Computed values

Compound  Space group  Functional  Lowest Fermi level attainable by p-type doping, referenced to the VBM [eV]  n-type Fermi-level pinning position below the conduction band edge [eV]
HgCd4Te5  I-4  the study of doping limits (r2SCAN, against HSE06's band edges)  -0.22  -0.21